Q: What does HSE06 give for the (110) facet of intermetallic Ag8In3 (space group C2/m) (11.2 Å thick layer) (remark: doubtful: it includes the strain energy of another functional's geometry)?
A: The surface energy is 0.9 J/m².

Q: What does PET-MAD-S 1.6 (machine-learned potential) give for the (001) facet of intermetallic HfPtPd2 (space group Cmcm) (4.6 Å thick layer)?
A: The surface energy is 1.8 J/m².

Task: estimate the r2SCAN+SOC result for the (11-20) facet of intermetallic BaSr2Mg2In2 (space group R-3m) (5.2 Å thick layer) (remark: doubtful: it includes the strain energy of another functional's geometry).
Answer: surface energy 0.5 J/m²

Q: What does r²SCAN give for the (11-20) facet of intermetallic AgZn2Ga (space group R3m) (5.8 Å thick layer) (remark: doubtful: it includes the strain energy of another functional's geometry)?
A: The surface energy is 0.7 J/m².

Task: estimate the r²SCAN result for the (110) surface of HfMoSi4 (space group P4/mmm) (6.8 Å film).
Answer: surface energy 1.9 J/m²

Task: estimate the HSE06 result for the (100) facet of potassium sodium phosphide KNa2P (space group Pmmn) (14.7 Å thick layer).
Answer: surface energy 0.5 J/m²

Task: estimate the r²SCAN result for the (10-10) surface of MgCdZnSe3 (space group P63mc) (7.2 Å film).
Answer: surface energy 0.4 J/m²

Q: What does r²SCAN give for the (100) facet of calcium lanthanum thorium nitride CaLa2ThN4 (space group I4/mmm) (10.2 Å thick layer)?
A: The surface energy is 0.7 J/m².

Task: estimate the HISS result for the (0001) facet of cesium thorium iodide Cs2ThI6 (space group P-3m1) (6.8 Å thick layer) (remark: doubtful: it includes the strain energy of another functional's geometry).
Answer: surface energy 0.0 J/m²

Q: What does r²SCAN give for the (001) facet of intermetallic BaIrIn2 (space group Cmcm) (12.1 Å thick layer)?
A: The surface energy is 0.8 J/m².

Q: What does PBEsol give for the (110) facet of intermetallic CaHfNi2 (space group P4/mmm) (6.8 Å thick layer)?
A: The surface energy is 1.3 J/m².

Task: estimate the HSE06 result for the (110) facet of intermetallic Fe2Co3Pt5 (space group P4/mmm) (3.8 Å thick layer) (remark: doubtful: it includes the strain energy of another functional's geometry).
Answer: surface energy 2.0 J/m²

Q: What does HSE06 give for the (110) facet of double perovskite Ba2INaO6 (8.8 Å thick layer)?
A: The surface energy is 0.8 J/m².

Q: What does r2SCAN+D3(BJ) give for the (010) facet of intermetallic Mg5Rh6Sn (space group Cmmm) (19.7 Å thick layer)?
A: The surface energy is 2.2 J/m².

Q: What does PBEsol give for the (100) facet of ordered Cd0.4Zn0.6S0.2Se0.8 (space group C2) (9.1 Å thick layer)?
A: The surface energy is 0.7 J/m².

Task: estimate the r2SCAN+SOC result for the (100) facet of strontium ruthenium silicide SrRuSi3 (space group I4mm) (6.3 Å thick layer) (remark: doubtful: it includes the strain energy of another functional's geometry).
Answer: surface energy 1.0 J/m²

Task: estimate the PET-MAD-S 1.6 (machine-learned potential) result for the (001) facet of intermetallic PdAu2In6 (space group Immm) (6.9 Å thick layer).
Answer: surface energy 0.7 J/m²

Q: What does PBEsol give for the (110) facet of intermetallic CuZnBi (space group F-43m) (8.7 Å thick layer)?
A: The surface energy is 0.6 J/m².

Task: estimate the vdW-DF-cx result for the (11-20) surface of Zr2ZnN (space group R-3m) (8.1 Å film) (remark: doubtful: it includes the strain energy of another functional's geometry).
Answer: surface energy 2.3 J/m²

Q: What does LDA give for the (11-20) facet of yttrium scandium selenide YScSe2 (space group P-3m1) (9.5 Å thick layer) (remark: doubtful: it includes the strain energy of another functional's geometry)?
A: The surface energy is 1.1 J/m².

Task: estimate the LDA result for the (010) facet of ordered Cd0.5Zn0.5O (space group Pna2_1) (3.4 Å thick layer) (remark: doubtful: it includes the strain energy of another functional's geometry).
Answer: surface energy 0.9 J/m²

Task: estimate the MACE-MPA-0 (machine-learned potential) result for the (100) facet of KNaNbO5Sm (space group P4/nmm) (5.6 Å thick layer).
Answer: surface energy 0.7 J/m²

Task: estimate the optPBE-vdW result for the (100) facet of intermetallic PtPd5 (space group C2/m) (9.0 Å thick layer) (remark: doubtful: it includes the strain energy of another functional's geometry).
Answer: surface energy 1.5 J/m²

Task: estimate the MACE-MPA-0 (machine-learned potential) result for the (11-20) facet of barium palladium phosphide BaPdP (space group P6_3/mmc) (4.2 Å thick layer).
Answer: surface energy 0.8 J/m²